Calculated properties

Task: estimate the r2SCAN on HSE06 geometries result for tin at the silicon position in quartz (silicon dioxide) (space group P3221, no. 154) (charge -1, spin 1/2, about C1 symmetry, nucleus: O with 1 Si at 1.59 Å and 1 Sn at 2.03 Å, 2.03 Å from the atom with the most spin) (remark: a lower, rearranged state exists; in a test radical the isotropic part was over 25% off the all-electron value).
Answer: isotropic ¹⁷O hyperfine coupling a -129 MHz and axial ¹⁷O hyperfine coupling b (A∥ = a + 2b) -28.8 MHz

Task: estimate the r2SCAN on HSE06 geometries result for copper at the aluminum position in corundum (aluminum oxide) (charge +1, spin 1/2, about C1 symmetry, nucleus: O with 3 Al at 1.87 to 1.99 Å and 1 Cu at 1.96 Å, 1.96 Å from the atom with the most spin) (remark: in a test radical the isotropic part was over 25% off the all-electron value).
Answer: isotropic ¹⁷O hyperfine coupling a -37.8 MHz and axial ¹⁷O hyperfine coupling b (A∥ = a + 2b) -20.8 MHz

Task: estimate the DD-PBE0 on HSE06 geometries result for interstitial Ni in monoclinic HfO2 (space group P21/c) (charge +3, spin 1/2, about C1 symmetry, nucleus: O with 1 Ni at 1.83 Å and 3 Hf at 2.18 to 2.22 Å, 1.83 Å from the atom with the most spin, the lower in isotropic coupling's size of 2 such).
Answer: isotropic ¹⁷O hyperfine coupling a -3.89 MHz, axial ¹⁷O hyperfine coupling b (A∥ = a + 2b) 4.23 MHz, quadrupole coupling eQVzz/h of ¹⁷O -6.21 MHz and net spin on the atom (in its Voronoi cell) -0.018 electrons

Q: What does DD-PBE0 on HSE06 geometries give for a pair made of aluminum at the gallium position and a zinc antisite on the gallium site in IGZO (space group P2/m, no. 10) (Ga and Zn ordered in rows, charge 0, spin 1/2, about Cs symmetry, nucleus: O with 1 Al at 1.88 Å and 3 In at 2.23 to 2.27 Å, 2.6 Å from the atom with the most spin)?
A: The isotropic ¹⁷O hyperfine coupling a is -6.34 MHz, the axial ¹⁷O hyperfine coupling b (A∥ = a + 2b) is -9.32 MHz, the quadrupole coupling eQVzz/h of ¹⁷O is -1.23 MHz and the net spin on the atom (in its Voronoi cell) is 0.052 electrons.

Q: What does DD-PBE0 on HSE06 geometries give for ruthenium at the zinc position in wurtzite zinc(II) oxide (space group P63mc, no. 186) (charge +3, spin 1/2, about Cs symmetry, nucleus: O with 1 Ru at 1.77 Å and 2 Zn at 2.17 Å, 1.77 Å from the atom with the most spin)?
A: The isotropic ¹⁷O hyperfine coupling a is -12.2 MHz, the axial ¹⁷O hyperfine coupling b (A∥ = a + 2b) is -27.7 MHz and the net spin on the atom (in its Voronoi cell) is 0.153 electrons.

Q: What does DD-PBE0 on HSE06 geometries give for chlorine at the oxygen position in monoclinic zirconium dioxide (charge +2, spin 1/2, on the O site with 3 Zr at a mean 2.09 Å, about C1 symmetry, nucleus: O with 3 Zr at 2.15 to 2.33 Å and 1 Cl at 2.40 Å, with the most spin) (remark: this charge is never the stable one)?
A: The isotropic ¹⁷O hyperfine coupling a is -42.3 MHz, the axial ¹⁷O hyperfine coupling b (A∥ = a + 2b) is -111 MHz, the quadrupole coupling eQVzz/h of ¹⁷O is -12.0 MHz and the net spin on the atom (in its Voronoi cell) is 0.709 electrons.

Q: What does r2SCAN on HSE06 geometries give for a nitrogen–silicon divacancy in disilicon dinitride oxide (space group Cmc21, no. 36) (charge 0, spin 1/2, about C1 symmetry, nucleus: O with 2 Si at 1.62 to 1.63 Å, 2.67 Å from the atom with the most spin) (remark: in a test radical the isotropic part was over 25% off the all-electron value)?
A: The isotropic ¹⁷O hyperfine coupling a is -6.87 MHz and the axial ¹⁷O hyperfine coupling b (A∥ = a + 2b) is -7.43 MHz.